formula	symmetry	theory	net magnetic moment [μB per atom]
Cu2CoMnS4	I-4	r2SCAN meta-GGA	0.00